We ran r²SCAN on the (10-10) surface of hP12-WB2 in P63/mmc (ending in half a plane of B over W2B3) and found that its vacuum work function is 4.86 eV. We ran r²SCAN on the (1 0 0) facet of Ca₂S₄SrY in P2/m (terminated by a half layer of Ca over 2 S) and found that its vacuum work function is 2.95 eV. When the (001) surface of Y6C3S2 in C2/m (ending in half a plane of S over 3 Y) is calculated with r²SCAN, the vacuum work function is 3.93 eV. We ran r²SCAN on the (001) surface of L10 NiPt in P4/mmm (ending in half a plane of Ni over Pt) and found that its vacuum work function is 4.24 eV. We ran r²SCAN on the (10-11) surface of Ta4Nb3 in R-3m (ending in Nb over Ta) and found that its vacuum work function is 3.88 eV. We ran r²SCAN on the (0 0 1) facet of S₂Sc₄Si in Cmcm (terminated by a half layer of Sc over S, Sc and ScSi) and found that its vacuum work function is 3.60 eV. When the (1 0 1) facet of Ge₂NdRh₂ in I4/mmm (terminated by Nd over Rh) is calculated with r²SCAN, the vacuum work function is 2.48 eV. When the (1 1 2) facet of Al₃CeCu in I4mm (terminated by Al over CeAl₂) is calculated with r²SCAN, the vacuum work function is 4.03 eV. When the (0 0 1) facet of CaIr₂O₉Sr₃ in P2₁/c (terminated by a half layer of Sr₂Ca₂ over O, O, O, O, O, O, Sr₂Ir₂, O, O and O) is calculated with r²SCAN, the vacuum work function is 2.66 eV. When the (1 1 1) facet of GeNi₂Zn₃ in Fd3̄m (terminated by a half layer of Ge over 3 Zn) is calculated with r²SCAN, the vacuum work function is 4.15 eV. When the (1 1 1) facet of GeMnRu₂ in Fm3̄m (terminated by a half layer of Ru over Ge) is calculated with r²SCAN, the vacuum work function is 4.36 eV. When the (1 0 0) facet of LaNiPdY in Amm2 (terminated by LaNi over YPd) is calculated with r²SCAN, the vacuum work function is 2.80 eV. When the (1 1 0) facet of Ca₃Ga₄Ni₄ in I4̄3m (terminated by Ga over 2 Ca) is calculated with r²SCAN, the vacuum work function is 3.77 eV. When the (0001) surface of La7Pt3 in P63mc (ending in 3 Pt over 3 La) is calculated with r²SCAN, the vacuum work function is 3.23 eV. When the (0001) surface of Nb2NiAl3 in P63/mmc (ending in 3 Al over Nb) is calculated with r²SCAN, the vacuum work function is 4.48 eV. When the (0001) facet of gamma-pentaniobium trisilicide (terminated by a half layer of Nb over Nb₃Si₃) is calculated with r²SCAN, the vacuum work function is 3.61 eV.